DFT results

Ag2CdPbS3Te in Cm, monoclinic by HISS → cell volume per atom 27.1 Å³/atom
SnGeSTe in Pm, monoclinic, -3% [010] uniaxial strain by rev-vdW-DF2 → calculated band gap 0.18 eV
Ga2Bi2Se5 in P-3m1, trigonal by PET-OMat-S (machine-learned potential) (remark: doubtful: it includes the strain energy of another functional's geometry) → ΔHf -0.35 eV atom⁻¹
CIN in Pmmn, orthorhombic by r²SCAN+D3(BJ) → ΔHf 0.43 eV atom⁻¹; vs expt.: CIN (R3m): formation enthalpy 39.71 kcal/mol (298 K)
La4SiSbS2 in Imma, orthorhombic by SevenNet-0 (machine-learned potential) → bulk modulus B 65 GPa
Na2Li2CaBi2 in R-3m by PBEsol → bulk modulus B 26 GPa
C3H9Br2ITe in C2/c, monoclinic by PBEsol → bulk modulus B 4 GPa
Lu2AsO2 in I4/mmm, tetragonal by r2SCAN → bulk modulus B 88 GPa
C4H12AuN2O6 in C2/c, monoclinic by r²SCAN+D3(BJ) → density of states within about 0.4 eV of the Fermi energy 0.111 states/eV per atom
Mn2Hf2CSi2 in I4/mmm, tetragonal by PBEsol+SOC → density of states within about 0.2 eV of the Fermi energy 0.618 states/eV per atom, max. atomic spin moment ms 0.806 μ_B, largest single-atom μ_orb (magnitude) 0.013 μ_B
BaHfBi2O8 in C2/m by LAK (remark: doubtful) → hole conductivity effective mass (directional harmonic mean) 5.233 m₀
SrCaMg2Zn2Ge4 in C222, orthorhombic, -1% [001] uniaxial strain by r2SCAN (remark: doubtful) → density of states within about 0.2 eV of the Fermi energy 0.259 states/eV per atom
Ga6PSb5 in Pmmm by PBEsol → ΔHf 0.12 eV atom⁻¹
Cu2SnSeS2 in Cc, monoclinic by AM05 (remark: doubtful: it includes the strain energy of another functional's geometry) → ΔHf -0.29 eV atom⁻¹
PdFeCl4 in I-4, tetragonal, 90° spin spiral by PBEsol → mean nearest-neighbor separation 2.238 Å
Ga2Al2P3Sb in R3m by PET-MAD-S 1.6 (machine-learned potential) → bulk modulus B 69 GPa
ordered Si2.5Ge1.5C in Cm, monoclinic, at p = 12 GPa by SOGGA → density of states within about 0.2 eV of the Fermi energy 0.093 states/eV per atom
Fe3Ge in Fm-3m, cubic by PBEsol+DMFT → calculated band gap 0.00 eV
PtF4 in I41md, tetragonal, -0.75% [110] uniaxial strain by PBEsol → strain energy -0.612 meV atom⁻¹, applied uniaxial stress (σ > 0 for tension) 0.170 GPa
Bi4As2S3 in P-3m1, trigonal by rVV10 → cell volume per atom 27.5 Å³/atom
DyCu3B2 in P6/mmm by PBEsol → magnetic moment per atom 0.81 μB per atom
LaNi3PtGa6 in Amm2, orthorhombic by r²SCAN-L (remark: doubtful: it includes the strain energy of another functional's geometry) → ΔHf -0.54 eV atom⁻¹
Ag2Cu2O3 in I41/amd, tetragonal, at p = 3 GPa by PBEsol (remark: doubtful) → magnetic moment per atom 0.07 μB per atom
CaCdMn8As4 in P2/m, monoclinic by r2SCAN (remark: doubtful: the cells may be in different spin or electronic states, so their differences needn't come from the stated change) → density of states within about 0.4 eV of the Fermi energy 0.414 states/eV per atom, spin polarization around the Fermi energy -33.92 %, max. atomic spin moment ms 4.045 μ_B
As2O3 in R3m, rhombohedral, -2% [1-100] uniaxial strain by SCAN+rVV10 (remark: doubtful) → effective mass of electrons 1.19 m₀
BaLa2O4 in Cmcm, orthorhombic, +0.75% [100] uniaxial strain by PBEsol → strain energy 0.434 meV atom⁻¹, applied uniaxial stress (σ > 0 for tension) 1.180 GPa
Ti4ZrC4 in I4/m, tetragonal by r2SCAN → crystal density 5.098 g cm⁻³, mean nearest-neighbor separation 2.113 Å, a-axis length 7.071 Å, lattice constant c 4.309 Å, ⟨dNN⟩ (Ti site, 5-fold coordination) 2.169 Å
WZrSe3Te in P-3m1, trigonal by rev-vdW-DF2 → ΔHf -0.71 eV atom⁻¹
NaCuCdS2 in P3m1, trigonal, at p = 4.5 GPa by r2SCAN (remark: doubtful) → hole conductivity effective mass (directional harmonic mean) 0.378 m₀
Ta3W2Nb3 in Imm2, at 4 GPa by MVS → density of states within about 0.2 eV of the Fermi energy 0.984 states/eV per atom
Bi2SO5 in P1, at 7.5 GPa by HSE06 → effective mass of electrons 0.55 m₀
CoPt4Ni3 in I4/mmm, tetragonal by PBEsol → cell volume per atom 12.9 Å³/atom